When TiSi3Ge4 in P-43m, No. 215 is calculated with PBE, the CBM effective mass is 0.45 m0.
We ran LDA on GaAlP2 in P3m1, No. 156 and found that its CBM effective mass is 0.33 m0.
When PbAl2HfO6 in P4/mmm (at 4 GPa) is calculated with RPBE, the CBM effective mass is 0.51 m0.
We ran vdW-DF-cx on MgGe2Sn3O6 in P4mm and found that its CBM effective mass is 0.46 m0.
We ran PBE on BaPbTiSnO6 in P42/mmc (-0.8% uniaxial strain along [001]) and found that its CBM effective mass is 0.70 m0.
When MgSnS3 in P1, No. 1 is calculated with PBEsol (remark: doubtful: it relaxed to a cell whose proportions differ from the given one's by over 8%), the CBM effective mass is 0.17 m0.
We ran PBE+D3(BJ) on beta-Mg3As2 in P-3m1 (+2% biaxial strain in the (10-10) plane) and found that its CBM effective mass is 0.23 m0.
We ran LDA on h-boron nitride and found that its CBM effective mass is 0.50 m0.
When SiCO4 in P2, No. 3 is calculated with PBEsol, the CBM effective mass is 0.58 m0.
We ran PBEsol on HfWO5 in C2, No. 5 (under biaxial strain of +3.6% in the (100) plane, other dimensions fixed) and found that its CBM effective mass is 1.84 m0.
When orthorhombic potassium thioantimonate is calculated with LDA, the CBM effective mass is 0.46 m0.
When RbKBrI in P4/mmm is calculated with r2SCAN, the CBM effective mass is 0.37 m0.
We ran revPBE+D3(BJ) on magnesium metagermanate (MgGeO3) in P4mm, No. 99 (at 1 GPa) and found that its CBM effective mass is 0.25 m0.
When BaSrZr2O6 in Pmm2, No. 25 (under biaxial strain of +1.5% in the (001) plane, other dimensions fixed) is calculated with LAK, the CBM effective mass is 0.58 m0.
We ran PBEsol+D3(BJ) on InGaSe2 in R3m, No. 160 and found that its CBM effective mass is 0.07 m0.
When Ca2ZrSnO6 in I4/m, No. 87 is calculated with PBE, the CBM effective mass is 0.54 m0.